HSE gives CaMgPt4 in F-43m (lattice fixed to that of CaMgNi4) an electronic DOS in a window of about ±0.2 eV centered on the Fermi energy of 0.472 states/eV per atom.
r²SCAN gives ScAg2Zn in Fm-3m an electronic DOS in a window of about ±0.2 eV centered on the Fermi energy of 0.583 states/eV per atom, an average Fermi velocity of 5.543 10⁵ m/s, a shear modulus (VRH average) of 22.58 GPa, an isotropic Young's modulus in the Voigt–Reuss–Hill (VRH) scheme of 62.90 GPa, an elastic constant C11 of 109.2 GPa and an elastic constant C12 of 92.44 GPa.
rev-vdW-DF2 predicts that CuInSb in I4mm (lattice fixed to that of AgInSb) has an electronic DOS in a window of about ±0.2 eV centered on the Fermi energy of 0.453 states/eV per atom.
OFR2 predicts that BaVNiP2 in I-4m2 (under biaxial strain of -1% in the (001) plane) has an electronic DOS in a window of about ±0.2 eV centered on the Fermi energy of 0.400 states/eV per atom, a spin polarization around the Fermi energy of 57.91 % and a largest on-site spin moment of 1.115 μB.
WC predicts that RuNiCu in Imm2 (+2.4% axial strain in the [010] direction) has an electronic DOS in a window of about ±0.2 eV centered on the Fermi energy of 1.574 states/eV per atom and an average Fermi velocity of 2.049 10⁵ m/s.
OFR2 gives Hf2V3Rh in R-3m (under biaxial strain of -1% in the (0001) plane) an electronic DOS in a window of about ±0.2 eV centered on the Fermi energy of 0.649 states/eV per atom.
HSE12 predicts that Co3AgAl4 in P3m1 has an electronic DOS in a window of about ±0.2 eV centered on the Fermi energy of 0.253 states/eV per atom, a spin polarization around the Fermi energy of 15.95 % and a largest on-site spin moment of 2.169 μB.
OFR2 gives WAu3 in Pmmn (uniaxial [010] strain of +1.5%, laterally clamped) an electronic DOS in a window of about ±0.2 eV centered on the Fermi energy of 1.080 states/eV per atom, an E(ε) − E(0) of 2.647 meV per atom and a uniaxial tensile stress (negative in compression) of 3.432 GPa.
AM05 predicts that La2OsIrSi4 in Amm2 has an electronic DOS in a window of about ±0.2 eV centered on the Fermi energy of 0.447 states/eV per atom.
r2SCAN+rVV10 predicts that Ba4Ir2AuZn in P-6m2 has an electronic DOS in a window of about ±0.2 eV centered on the Fermi energy of 0.755 states/eV per atom.
r²SCAN gives Ru2IrO6 in P-3m1 (under biaxial strain of -0.8% in the (0001) plane) an electronic DOS in a window of about ±0.2 eV centered on the Fermi energy of 0.353 states/eV per atom, an E(ε) − E(0) of 1.613 meV per atom and an avg. in-plane stress (+ = tension) of -3.142 GPa.
WC gives PbSb3 in R-3m an electronic DOS in a window of about ±0.2 eV centered on the Fermi energy of 0.382 states/eV per atom.
HSE03 predicts that LuPd5Al4 in P4/mmm (remark: doubtful) has an electronic DOS in a window of about ±0.2 eV centered on the Fermi energy of 0.332 states/eV per atom.
TM predicts that Ti4FeC2N3 in R3m has an electronic DOS in a window of about ±0.2 eV centered on the Fermi energy of 0.192 states/eV per atom.
LDA predicts that Ru4PdGa5 in P4/mmm has an electronic DOS in a window of about ±0.2 eV centered on the Fermi energy of 0.690 states/eV per atom.
GGA-PBEsol predicts that full-Heusler MnCo2Sn has an electronic DOS in a window of about ±0.2 eV centered on the Fermi energy of 0.333 states/eV per atom, an average Fermi velocity of 5.254 10⁵ m/s, a spin polarization around the Fermi energy of 83.05 % and a largest on-site spin moment of 3.031 μB. Measurements on it find an ordered moment of 3.6 μB (L2_1, for Mn).